Calculated properties

a-In–Ga–Zn–O with cation ratio In:Ga:Zn = 3:1:1, In atom (neighbours O at 2.13, 2.16, 2.20, 2.26 and 2.57 Å; H at 1.79 Å; nearest metal Ga at 3.01 Å; 1.79 Å from the defect) at interstitial H (charge -1; as H on metal; nearest metals In at 1.8 Å, Ga at 1.8 Å, In at 3.1 Å, Ga at 3.1 Å and In at 3.4 Å) by HSE06 ΔSCF on r2SCAN geometries (remark: not checked against measurements; a learned potential made the glass; usually not the lowest form at this charge; without the cell's charged background, about 0.2 eV higher per unit of positive charge) => E_B(In 3d) − ⟨E_B(In 3d, defect-free film)⟩ -0.32 eV
CHC* ⟶ C2* + H* at the Si-terminated (011) facet of RhSi (MnP structure type, lattice constants b < a < c) by rev-vdW-DF2 => transition-state C–H bond length for the bond being broken 1.57 angstrom, imaginary frequency of the transition state (magnitude, rigid slab) 1017 cm⁻¹, q_Bader(ads) at the TS -1.68 e, ZPE correction to the forward barrier -0.16 eV
monoclinic hafnium(IV) oxide [P2_1/c, no. 14], point defect C_i, M_tot = 0 μ_B at q = +4, M_tot = 1 μ_B at q = +3, metastable state at q = +4 by DD-r2SCAN (remark: one charge is never the lowest (negative U); such values missed their lab check) => full width at half maximum of the emission band at 0 K for electron capture at charge +4 0.54 eV
S substituting for Sc at the coincidence interface of Al3Sc(111) with Ta-terminated WC-type TaN(0001), areal solute density 1/0.87 nm⁻², commensurate 1:4 surface cells, θ = 0°, ε(TaN) = -1.6%, -1.6% by DFT-r2SCAN (remark: this method missed its lab check; an idealized interface, with no sites tried inside the TaN; the host has moments that may be an artifact; the conductor would break within itself first) => ΔW_sep per solute atom (Rice-Wang), solute on the Al3Sc fracture surface, negative for embrittlement -0.68 eV, change in work of separation per unit area, solute on the Al3Sc fracture surface -0.13 J/m²
Si–N bond-breaking reaction between HF2⁻ and a cluster mimicking silicon nitride (Si(NHSiH3)3-NH2) under aqueous conditions, with 3 extra explicit water molecules and 1 M etchant, via an associative route by ωB97M-V/C-PCM//B3LYP-D4 (remark: this method missed its lab check; the change with temperature is unreliable; ωB97M-V's Si-N barriers are far below those from measured etch rates) => log10 of the pseudo-first-order Eyring rate constant per bond in s⁻¹ at 80 °C and 1 mol/L etchant 3.7
gas-phase reaction ZnMe2(thf) → ZnMe2 + THF, thf: tetrahydrofuran by ωB97M-V//PBE0-D3(BJ) (remark: not checked against measurements) => bond dissociation enthalpy (BDE) at 298 K 27.8 kJ mol⁻¹, reaction free energy at 298 K and 1 bar -15 kJ mol⁻¹, reaction free energy at 500 K and 1 bar -46 kJ mol⁻¹, reaction free energy at 700 K and 1 bar -76 kJ mol⁻¹
an isolated pair of neutral B and Sc atoms, lowest electronic state found, relative to the separate atoms by scalar-relativistic MP2 (remark: not checked against measurements) => energy relative to the separated atoms at R = 0.1 Å 7850.1 eV, energy relative to the separated atoms at R = 0.125 Å 5526.2 eV, energy relative to the separated atoms at R = 0.15 Å 4094.6 eV, energy relative to the separated atoms at R = 0.2 Å 2452.4 eV, energy relative to the separated atoms at R = 0.25 Å 1560.0 eV, energy relative to the separated atoms at R = 0.3 Å 1034.7 eV
hydroxylated m-ZrO2(-111) with 4.5 bridging OH/nm², reaction O-H* + MoO2Cl2 → O-MoO2Cl* + HCl at a full inhibitor layer of acetylacetone (enol) (bound by Hacac + OH* → C5H7O2* + H2O; 3.0 per nm²), less one molecule per cell,, 10 Pa gas pressure, 1.33 nm² cell by transition-state theory on r2SCAN+rVV10 (remark: not checked against measurements; from a constrained structure, not a true saddle; the reference layer relaxed to a lower form; with estimated vibrations) => log10 of the net rate per site in s⁻¹ at 250 °C, for this reaction in the absence of competing ones 4.2, log10 of the net rate per site in s⁻¹ at 400 °C, for this reaction in the absence of competing ones 4.2, log10 of the net rate per site in s⁻¹ at 550 °C, for this reaction in the absence of competing ones 4.1
Σ51 (117)[1-10] symmetric tilt grain boundary in CsCl-type NiAl by DFT-r2SCAN (remark: not checked against measurements) => grain-boundary energy γ_GB 1.142 J/m², excess volume per area, ΔV/A 0.28 angstrom
Pt(CO) + Cl channel of gas-phase PtCl(CO) dissociation by PBE0-D3(BJ)//ωB97X-D3(BJ) (remark: not checked against measurements) => 0 K bond dissociation energy 3.22 eV
methylated amorphous SiO2 (a model of SiOCH), with 2.8 Si-CH3 and 1.4 OH per nm², reaction O-H* + AlCl3 → O-AlCl2* + HCl, 1.45 nm² cell by rev-vdW-DF2//r2SCAN+rVV10 (remark: not checked against measurements; one patch of a glass that a learned potential made; the slab may have a lower form) => ΔE, separated reactants → adsorbed products -0.68 eV, overall reaction energy, separated reactants to separated products -0.23 eV, desorption energy of the gaseous by-product 0.45 eV
amorphous In-Zn oxide (In:Zn = 1:3), O atom (bonded to 1 In and 3 Zn at 1.92 to 2.33 Å), defect-free, quenched sample 3 by LAK on r2SCAN geometries (remark: such values missed their lab check; a learned potential made the glass) => C_Q(¹⁷O) 1.89 MHz
ZrF4 (β polymorph), (100) surface, reaction Zr(hfac)2* + F* + Hhfac(g) → Zr(hfac)3* + HF(g) at a top Zr atom (originally bonded to 6 F), 1.54 nm² supercell by HSE06-D3(BJ)//r2SCAN+rVV10 (remark: not checked against measurements; a state may be metastable; crowded by its periodic images) => energy change on ligand uptake 0.59 eV
an adlayer of atomic F on Al-terminated Al3Ti(110), 1.4 nm² cell by r2SCAN+rVV10//rev-vdW-DF2 (remark: not checked against measurements; lies above a mixture of thinner and denser layers in rev-vdW-DF2) => integral formation energy per adsorbate at 2.1 nm⁻², referred to gaseous F2 -4.48 eV, integral formation energy per adsorbate at 4.3 nm⁻², referred to gaseous F2 -4.49 eV
amorphous In-Ga-Zn oxide (In:Ga:Zn = 4:2:3), H atom (neighbours In at 1.84 Å (which has 5 O), Ga at 1.87 Å (4 O); nearest O at 2.43 and 2.47 Å; H at 2.16 Å) at an O vacancy holding two H (charge 0; as two H on metals; the missing O was bonded to 3 In and 1 Zn; nearest metals Zn at 2.1 Å, In at 2.2 Å, In at 2.3 Å, In at 2.5 Å and Zn at 3.1 Å) by DFT-r2SCAN (remark: such values missed their lab check, which had only other elements; a learned potential made the glass; the sign means little, as η is near 1) => ²H C_Q 0.033 MHz, quadrupole asymmetry parameter η 0.90
monoclinic Al7BN8 [Cm, no. 8], point defect O_i, ordered phase of the alloy by DFT-r2SCAN (remark: the spin is unsure; a lower state may be missing) => number of unpaired electrons (q = -2) 0.0
TiN(111), with a full layer of O in the places of the next N, and H on one O in three, carrying the product of O-H* + RuO4 → O* and (RuO4·H)*, reaction RuO3(OH)* + H2 → RuHO3* + H2O, surface cell area 0.93 nm² by r2SCAN+rVV10 (remark: the reference surface relaxed to a lower form) => Bader atomic charge of the Ru atom taking part in the reaction, at the transition state 1.41 e, Bader atomic charge of the O atom taking part in the reaction, at the transition state -1.02 e
amorphous InGaZnO4 with 6.9 OH/nm², reaction [C4H9S]* + Ru(tmm)(CO)3 → [C4H9S]Ru(tmm)(CO)2* + CO (Ru(tmm)(CO)3 = tricarbonyl(trimethylenemethane)ruthenium) at a full inhibitor layer of butanethiol (bound by BuSH + OH* → C4H9S* + H2O; 5.2 per nm²), less one molecule per cell,, surface cell area 1.16 nm² by rev-vdW-DF2//r2SCAN+rVV10 (remark: not checked against measurements; one patch of a glass that a learned potential made; the separated products may be too high; the slab has a lower form) => overall reaction energy, separated reactants to separated products 1.34 eV
a-In–Ga–Zn–O with cation ratio In:Ga:Zn = 1:3:2, Ga atom (bonded to 4 O; 3.80 Å from the defect) at an O vacancy holding one H (charge +1; as H on metal; the missing O was bonded to 1 In and 2 Ga; nearest metals Ga at 1.9 Å, Ga at 1.9 Å, In at 2.7 Å, Zn at 3.4 Å and In at 3.5 Å) by DFT-r2SCAN (remark: such values missed their lab check; a learned potential made the glass) => C_Q(⁷¹Ga) -14.0 MHz, quadrupole asymmetry parameter η 0.54
clean GaN(10-10) surface, Cl atom (in ClMoO2; bonded to Mo, and to Ga of the surface) of the adsorbed product of the step MoO2Cl2 → MoO2Cl* + Cl*, surface coverage 1.01 nm⁻² by HSE06 ΔSCF on r2SCAN+rVV10 geometries (remark: its lab check passed, but had no case like this; the product may have lower forms) => Cl 2p3/2 XPS peak position on a binding-energy scale zeroed at the adsorbate-free surface's vacuum level and calibrated with one measured line 204.03 eV
amorphous HfO2/amorphous SiO2 stack sandwiched between TiN(001) electrodes with 1.7 additional oxygen atoms/nm², O atom (bonded to 1 Si at 1.65 Å and 2 Hf at 2.12 to 2.35 Å; bonded to the added Si; 4.4 Å into the amorphous HfO2 from the electrode's outer plane) at Si on Hf's site (3.4 Å into the amorphous HfO2 from the electrode's outer plane) in a stack by r2SCAN ΔSCF (remark: atoms' shifts narrowly missed their lab check; one small model of the interface; includes a wider rearrangement of the stack) => change in the same atom's O 1s binding energy on introducing the defect 1.09 eV
gaseous Rh(dmae)2, name: bis(2-dimethylaminoethoxo)rhodium by ωB97M-V//ωB97X-D3(BJ) => 2S+1 (ground state) 2
zinc-blende gallium monoarsenide [F-43m, no. 216], La hopping between interstitial positions, path: the lowest for long-range travel, charge +3 by DFT-PBEsol => E_mig 1.43 eV
reactant complex of the gas-phase reaction CoCp(CO)2 + Si(OH)(NH2)3 → Co(OSi(NH2)3)(CO)2 + CpH, singlet; second reactant: a molecular model of a silanol on nitride; surface modeled: silicon nitride by ωB97X-D3(BJ) => d(H–C) for the bond formed by the reaction 2.65 angstrom, Mayer bond index of the H-C bond that the reaction creates 0.00